Calculations on HgHCl (P1) with HSE06+D3(BJ) yield a lowest zone-center optical phonon frequency (negative if imaginary) of 11.23 cm^-1.
Calculations on Sn4Sr3BaO12 (P4/mmm) with WC (remark: doubtful: it includes the strain energy of another functional's geometry) yield a ΔE_f of -2.29 eV atom⁻¹.